DFT results

Within PET-OMat-S (machine-learned potential), the (010) surface plane of HfTi₂CN₂ (Imm2, No. 44) (8.7 Å thick) is found to have a surface energy of 1.25 J/m².

Within GGA-PBE, the (110) surface plane of rock-salt barium sulfide (Fm3̄m, No. 225) (11.4 Å thick) is found to have a surface energy of 0.67 J/m².

The (0001) surface plane of tistarite (titanium(III) oxide) (4.6 Å thick) was studied in GGA-PBE (remark: doubtful: it includes the strain energy of another functional's geometry), where its surface energy equals 1.10 J/m².

Within PET-OMat-S (machine-learned potential), the (110) surface plane of Pd₂ZnMn (Pmmm, No. 47) (9.0 Å thick) is found to have a surface energy of 1.17 J/m².

The (112̄0) surface plane of SnPbSTe (R3m, No. 160) (6.5 Å thick) was studied in GGA-PBE (remark: doubtful: it includes the strain energy of another functional's geometry), where its surface energy equals 0.35 J/m².

The (100) surface plane of Ni₂CaSi₂ (I4/mmm, No. 139) (6.0 Å thick) was studied in PET-OMat-S (machine-learned potential), where its surface energy equals 1.29 J/m².

Within rev-vdW-DF2, the (100) surface plane of Pd₂LaSb₂ (P4/nmm, No. 129) (9.3 Å thick) (remark: doubtful: it includes the strain energy of another functional's geometry) is found to have a surface energy of 0.86 J/m².

Within GGA-PBEsol, the (010) surface plane of Si₂GeN₄ (P2₁/m, No. 11) (7.4 Å thick) is found to have a surface energy of 2.62 J/m².

The (0001) surface plane of hexagonal molybdenum disilicide (6.6 Å thick) was studied in revPBE (remark: doubtful: it includes the strain energy of another functional's geometry), where its surface energy equals 1.91 J/m².

The (010) surface of KCNS (Pbcm) (6.6 Å film) was studied in MACE-MPA-0 (machine-learned potential), where its surface energy equals 0.18 J/m².

The (0001) surface plane of scandium oxide (Sc₂O₃) (P3̄m1, No. 164) (5.5 Å thick) was studied in GGA-PBEsol, where its surface energy equals 0.61 J/m².

In the lab, ZrO2 (monoclinic, P21/c) shows a mean surface energy of 1.9 J/m² (surface enthalpy, derived from experimental data). Within r²SCAN, the (100) surface plane of polar orthorhombic zirconia (10.5 Å thick) (remark: doubtful: it includes the strain energy of another functional's geometry) is found to have a surface energy of 1.45 J/m².

The (11-20) surface of wurtzite InSb (P63mc) (4.6 Å film) was studied in GGA-PBEsol, where its surface energy equals 0.36 J/m².

The (010) surface of Ga2AlAs3 (Imm2) (6.1 Å film) was studied in PW91 (remark: doubtful: it includes the strain energy of another functional's geometry), where its surface energy equals 0.63 J/m².

The (010) surface of MgZnO2 (Pmc21) (5.6 Å film) was studied in rigid-ion Morse (force field), where its surface energy equals 1.21 J/m².

The (010) surface plane of AlGa₂P₃ (Imm2, No. 44) (11.7 Å thick) was studied in MS2 (remark: doubtful: it includes the strain energy of another functional's geometry), where its surface energy equals 0.87 J/m².